pyrite-type PbO₂
functional: MS2
remark: doubtful: it includes the strain energy of another functional's geometry
enthalpy of formation: -0.9 eV/atom
measured: PbO2 (P42/mnm): formation enthalpy -276.65 kJ/mol (298 K)